TiN(111) slab capped by a complete layer of NH in place of the next N plane, F atom (in F5W; bonded to W) of the adsorbed product of the step N-H* + WF6 → N-WF5* + HF, surface concentration Γ = 1.08 nm⁻² by PBEsol ΔSCF on r2SCAN+rVV10 geometries (remark: not checked against measurements; an idealized termination; the product may have lower forms; a charge-transfer final state, so the main line may lie higher) => core-level F 1s binding-energy shift (relative to F bonded to W in gaseous WF6, after adding the adsorbate-free surface's work function) -7.08 eV
bare Si(100), with buckled dimers (p(2×2)), F atom (bonded to S; one of 4 alike) of intact adsorbed SF4, coverage 0.85 per nm² by r2SCAN ΔSCF on r2SCAN+rVV10 geometries (remark: not checked against measurements; at best metastable, as a reacted form is lower) => core-level F 1s binding-energy shift (relative to F bonded to S in gaseous SF4, a mean over 4 such atoms) -4.20 eV, initial-state part of the F 1s shift (relative to F bonded to S in gaseous SF4, a mean over 4 such atoms) -1.29 eV, final-state (screening) part of the F 1s shift (relative to F bonded to S in gaseous SF4, a mean over 4 such atoms) -2.91 eV
amorphous SiO₂ bearing 4.1 silicon-bound CH₃ groups per square nanometer, F atom (in C5H2F6O2; bonded to C; one of 6 alike) of reacted hexafluoroacetylacetone (enol) (turned into C6H5F6O2 (with CH3 from the slab, on Si)), surface concentration Γ = 0.69 nm⁻² by PBEsol ΔSCF on r2SCAN+rVV10 geometries (remark: not checked against measurements; one small patch, and a learned potential made the glass; other products may be lower) => core-level F 1s binding-energy shift (relative to F bonded to C in gaseous Hhfac, a mean over 6 such atoms) -1.39 eV
hydroxylated monoclinic HfO₂(001) surface (7.6 bridging OH/nm²), F atom (bonded to N; one of 3 alike) of intact adsorbed NF3, surface concentration Γ = 0.95 nm⁻² by r2SCAN ΔSCF on r2SCAN+rVV10 geometries (remark: not checked against measurements; at best metastable, as a reacted form is lower; less sure, as electrons probably drifted into a level that the hole pulls down) => core-level F 1s binding-energy shift (relative to F bonded to N in gaseous NF3) -1.21 eV, final-state (screening) part of the F 1s shift (relative to F bonded to N in gaseous NF3) -1.83 eV
cubic CaF₂, complex of calcium-site yttrium and calcium-site sodium, charge 0, atom: F with 1 Y at 2.23 Å, 2 Ca at 2.36 to 2.37 Å and 1 Na at 2.52 Å, 2.2 Å from the defect by HSE06 ΔSCF on r2SCAN geometries (remark: such values missed their lab check, which had only other elements) => core-level F 1s binding-energy shift (relative to the perfect crystal) 0.20 eV
hydroxylated (0001) slab of wurtzite ZnO (bridging OH: 5.6 nm⁻²), F atom (bonded to B) of intact adsorbed BF3, surface concentration Γ = 0.92 nm⁻² by r2SCAN ΔSCF on r2SCAN+rVV10 geometries (remark: not checked against measurements; the slab has an unscreened polarization field; a bond of the surface opens) => core-level F 1s binding-energy shift (relative to F bonded to B in gaseous BF3) -5.62 eV, initial-state part of the F 1s shift (relative to F bonded to B in gaseous BF3) -4.05 eV, final-state (screening) part of the F 1s shift (relative to F bonded to B in gaseous BF3) -1.57 eV
Ir(111) surface with a 1/4 ML (2×2) oxygen overlayer in fcc hollow sites, F atom (in C4F5; bonded to C; F-C 1.37 Å; one of 4 alike) of reacted hexafluorobutadiene (split into F (on Ir) and C4F5 (on Ir and O)), surface concentration Γ = 0.98 nm⁻² by RPBE ΔSCF on r2SCAN+rVV10 geometries (remark: not checked against measurements; other products may be lower) => core-level F 1s binding-energy shift (relative to F bonded to C in gaseous C4F6, a weighted mean over 6 such atoms, after adding the adsorbate-free surface's work function) -3.39 eV
clean (111) surface of platinum, F atom (in FN; bonded to N) of reacted NF3 (split into FN (on Pt) and 2 × F (on Pt)), surface concentration Γ = 0.94 nm⁻² by PBEsol ΔSCF on r2SCAN+rVV10 geometries (remark: not checked against measurements; other products may be lower) => core-level F 1s binding-energy shift (relative to F bonded to N in gaseous NF3, after adding the adsorbate-free surface's work function) -4.00 eV
In₀.₅Ga₀.₅As(110) (clean surface), F atom (bonded to 2 In of the surface) of reacted ClF3 (split into Cl (on As and In), F (on Ga), F (on In) and F (on Ga and In)), surface concentration Γ = 0.69 nm⁻² by r2SCAN ΔSCF on r2SCAN+rVV10 geometries (remark: not checked against measurements; the alloy is an ordered stand-in; other products may be lower) => core-level F 1s binding-energy shift (relative to F bonded to Cl in gaseous ClF3, a mean over 3 such atoms) -4.16 eV, initial-state part of the F 1s shift (relative to F bonded to Cl in gaseous ClF3, a mean over 3 such atoms) -2.12 eV, final-state (screening) part of the F 1s shift (relative to F bonded to Cl in gaseous ClF3, a mean over 3 such atoms) -2.04 eV
clean (111) surface of aluminum, F atom (in F5W; bonded to W; F-W 1.90 Å) of the adsorbed product of the step WF6 → WF5* + F*, surface concentration Γ = 0.91 nm⁻² by RPBE ΔSCF on r2SCAN+rVV10 geometries (remark: not checked against measurements; the product may have lower forms) => core-level F 1s binding-energy shift (relative to F bonded to W in gaseous WF6, after adding the adsorbate-free surface's work function) -5.93 eV
bare, unpassivated (0001) surface of the α polymorph of Al₂O₃, F atom (bonded to C; F-C 1.33 Å; one of 3 alike) of intact adsorbed hexafluorobutadiene, surface concentration Γ = 0.73 nm⁻² by HSE06 ΔSCF on r2SCAN+rVV10 geometries (remark: not checked against measurements) => core-level F 1s binding-energy shift (relative to F bonded to C in gaseous C4F6, a mean over 3 such atoms) -2.20 eV
hafnon (HfSiO₄), complex of the hafnium vacancy and oxygen-site fluorine, charge -1, atom: F with 1 Si at 1.62 Å and 1 Hf at 2.43 Å, part of the defect by r2SCAN ΔSCF (remark: such values missed their lab check, which had only other elements) => core-level F 1s binding-energy shift (relative to F on O's site at charge +1) -1.79 eV, initial-state part of the F 1s shift (relative to F on O's site at charge +1) -1.89 eV, final-state (screening) part of the F 1s shift (relative to F on O's site at charge +1) 0.10 eV